Calculated properties

amorphous Si₀.₅₂K₀.₃Na₀.₁B₀.₀₈O₁.₃₆ / r²SCAN with HSE06's shift (remark: a learned potential made the glass) / computed Tauc-plot optical bandgap: 5.82 eV / index of refraction (n) for 633 nm light: 1.474
amorphous Si78B22 oxynitride with 78% N / r²SCAN with HSE06's shift (remark: a learned potential made the glass) / computed Tauc-plot optical bandgap: 4.69 eV / index of refraction (n) for 633 nm light: 1.921
amorphous hafnium oxynitride (HfO₁.₁₅N₀.₅₆₇) / r²SCAN with HSE06's shift (remark: a learned potential made the glass) / computed Tauc-plot optical bandgap: 3.40 eV / index of refraction (n) for 633 nm light: 2.372
amorphous As50Ga17Se33 / r²SCAN with HSE06's shift (remark: a learned potential made the glass; this method failed a lab check: Tauc gap, between like materials) / computed Tauc-plot optical bandgap: 1.13 eV
amorphous Ge25Si20Ga11Se44 / r²SCAN with HSE06's shift (remark: a learned potential made the glass; this method failed a lab check: Tauc gap, between like materials) / computed Tauc-plot optical bandgap: 1.24 eV
amorphous Si₀.₇Al₀.₁₅P₀.₁₅O₂ / r²SCAN with HSE06's shift (remark: a learned potential made the glass) / computed Tauc-plot optical bandgap: 7.47 eV / index of refraction (n) for 633 nm light: 1.467
amorphous Sb35Ge7S50Se8 / r²SCAN with HSE06's shift (remark: a learned potential made the glass; this method failed a lab check: Tauc gap, between like materials) / computed Tauc-plot optical bandgap: 1.79 eV
amorphous TiTeOx (Ti:Te = 85:15) / r²SCAN with HSE06's shift (remark: a learned potential made the glass) / computed Tauc-plot optical bandgap: 3.79 eV / index of refraction (n) for 633 nm light: 2.388
amorphous P11Se58Te24S7 / r²SCAN with HSE06's shift (remark: a learned potential made the glass; this method failed a lab check: Tauc gap, between like materials) / computed Tauc-plot optical bandgap: 1.16 eV
amorphous Zr₀.₅Bi₀.₄Nb₀.₁O₁.₈₅ / r²SCAN with HSE06's shift (remark: a learned potential made the glass) / computed Tauc-plot optical bandgap: 3.76 eV / index of refraction (n) for 633 nm light: 2.319
amorphous HfSiOx (Hf:Si = 95:5) / r²SCAN with HSE06's shift (remark: a learned potential made the glass) / computed Tauc-plot optical bandgap: 5.53 eV / index of refraction (n) for 633 nm light: 2.050
amorphous Te₀.₅Ge₀.₄₄Se₀.₀₆ / r²SCAN with HSE06's shift (remark: a learned potential made the glass; this method failed a lab check: Tauc gap, between like materials) / computed Tauc-plot optical bandgap: 0.385 eV
amorphous La₀.₉Nb₀.₁Ox / r²SCAN with HSE06's shift (remark: a learned potential made the glass) / computed Tauc-plot optical bandgap: 4.57 eV / index of refraction (n) for 633 nm light: 2.097
amorphous germanium-silicon-sulfur (50 at.% Ge, 20 at.% Si and 30 at.% S) / r²SCAN with HSE06's shift (remark: a learned potential made the glass; this method failed a lab check: Tauc gap, between like materials) / computed Tauc-plot optical bandgap: 0.884 eV
amorphous hafnium scandium aluminum oxynitride (Hf₀.₅₅Sc₀.₂₅Al₀.₂O₀.₇₁N₀.₇₁) / r²SCAN with HSE06's shift (remark: a learned potential made the glass) / computed Tauc-plot optical bandgap: 3.40 eV / index of refraction (n) for 633 nm light: 2.346
amorphous As31S43Se26 / r²SCAN with HSE06's shift (remark: a learned potential made the glass; this method failed a lab check: Tauc gap, between like materials) / computed Tauc-plot optical bandgap: 1.87 eV